Simulation summary

With optB88-vdW//rev-vdW-DF2, we obtain for the step in which adsorbed CHNC(CH3)NC and adsorbed O react to give adsorbed CNC(CH3)NC and adsorbed OH on Ru(10-15) (remark: the same calculation in rev-vdW-DF2 missed its lab check) an activation barrier from reactants adsorbed at infinite separation of 1.58 eV.
With LAK + Landauer transport, we obtain for Ti on the Al site at the (101)[010] symmetric tilt grain boundary of θ-CuAl2 (boundary loaded with 4.34 solute atoms per nm²) (remark: the same calculation in r2SCAN missed its lab check on pure metals' clean boundaries; a lower structure of the clean boundary exists; may not be converged) a ΔγGB (specific resistance change from the clean GB) of 0.674 fΩ m², a resistance–area product (RA) of 1.35 fΩ m², a ⟨R⟩, average electron reflection probability of 56.4 % and a Landauer conductance divided by cross-sectional area of 0.4177 ×10¹⁵ S/m².
With ωB97M-V/SMD//B3LYP-D4, we obtain for the second intermediate in Si–Ge bond cleavage of Si(SiH3)2(OH)-GeH3 (SiGe cluster model) by HF in water (3 further explicit waters, etchant at 1 mol/L, associative path; at this point: with the bond broken and a new group on the center) an IAO charge on the central Si atom of 1.08 e, a leaving-germanium IAO charge of -0.32 e and a Wiberg bond index (WBI) for the new Si-F bond of 0.57.
Calculations on an isolated Cu adatom on Ta(110) with 25% Zr in the top layer with r2SCAN+rVV10 (remark: the slab's magnetism may be an artefact; the added element's arrangement is assumed) yield a shortest distance to an Ta atom at the transition state of the lowest-barrier hop of 2.45 angstrom, an adatom height at the transition state of the easiest hop, relative to the clean surface's outermost atom of 1.81 angstrom, a Bader charge at the saddle point of the lowest-barrier hop of -0.46 e and an abs(ms) of the adatom from Hirshfeld partitioning, saddle point of the lowest-barrier hop of 0.00 Bohr magnetons.
Calculations on the gas-phase reaction Sc(tBu)3 → Sc(tBu)2 + tBu with a collision-limit estimate on ωB97M(2)//PBE0-D3(BJ) (remark: not checked against measurements) yield a log10 of an upper bound on the high-pressure rate constant in s⁻¹ at 200 °C of -7.7, a log10 of an upper bound on the high-pressure rate constant in s⁻¹ at 300 °C of -2.8 and a log10 of an upper bound on the high-pressure rate constant in s⁻¹ at 400 °C of 0.7.
With TASK on r2SCAN geometries, we obtain for Sn-doped 4H-SiC (P6₃mc, 0.781% of Si sites substituted, 3.8×10²⁰ cm⁻³) (uncharged dopants in a regular array, each on a hexagonal site next to 4 carbon atoms, r2SCAN lattice as before doping, 3m symmetry at the dopant, SOC ignored) (remark: not checked against measurements; another form is close in energy, and other methods may prefer it) an rms electron–defect scattering matrix element of the dopant multiplied by supercell volume Ω, for q = 1.18 Å⁻¹ at 0.00 eV from the conduction band edge of 8 eV Å³.
Calculations on an In atom (neighbours O at 2.08, 2.11, 2.11, 2.24, 2.29 and 2.52 Å; nearest metal Ga at 3.18 Å; 2.52 Å from the defect) at interstitial H (charge +1; as a hydroxyl; nearest metals In at 2.5 Å, In at 2.6 Å, In at 2.7 Å, In at 2.9 Å and In at 3.1 Å) in amorphous In-Ga-Zn oxide (In:Ga:Zn = 10:1:1) with HSE06 on r2SCAN geometries (remark: such values missed their lab check, which had only other elements; a learned potential made the glass; includes a lasting rearrangement of the glass) yield a C_Q(¹¹⁵In) of -258 MHz and a quadrupole asymmetry parameter η of 0.56.
With LDA, we obtain for polar orthorhombic (Pca21) Hf0.5Zr0.5O2 with Mg on 6.25% of the cation sites and compensating vacancies on 3.12% of the O sites ((001) film at -2% biaxial strain, one quasi-random Hf15Zr15Mg2O62 cell, single domain, axis 1 the long one and 3 along the polarization as counted from fluorite) (remark: not checked against measurements) an elastic stiffness coefficient c44 (Voigt notation) of 72 GPa, an elastic stiffness coefficient c55 (Voigt notation) of 82 GPa and an elastic stiffness coefficient c66 (Voigt notation) of 113 GPa.